Computed values

F-covered Si(100) at 10.2 F atoms/nm², starting from the clean p(2×2) buckled-dimer surface, reaction HF(g) → F(surface) + 1/2 H2(g), 1.18 nm² slab cell by RPBE//r2SCAN+rVV10 (remark: r2SCAN+rVV10 missed its lab check on metals; a rebuilt layer, which a real surface needn't reach) → mean reaction energy (from zero up to this coverage) -1.43 eV
initially bare CoSi2(111), ending in a Si-Co-Si trilayer, after adsorbing 0.9 H per nm², reaction 1/2 H2(g) → H(surface), 1.10 nm² slab cell by RPBE//r2SCAN+rVV10 (remark: not checked against measurements) → mean reaction energy (from zero up to this coverage) -0.39 eV
initially bare InP(110), after adsorbing 8.2 H per nm², reaction 1/2 H2(g) → H(surface), 1.47 nm² cell by (RPA+rSE)@PBEsol//r2SCAN+rVV10 (remark: r2SCAN+rVV10 missed its lab check on metals) → mean reaction energy (from zero up to this coverage) -0.17 eV
hydroxylated bixbyite Y2O3(111), with 3.1 bridging OH per nm², after replacing 1.0 OH per nm² by Cl, reaction OH(surface) + HCl(g) → Cl(surface) + H2O(g), 1.94 nm² cell by RPBE//r2SCAN+rVV10 (remark: not checked against measurements) → mean reaction energy (from zero up to this coverage) -0.91 eV, mean reaction energy (from 0.5 per nm² up to this coverage) -0.90 eV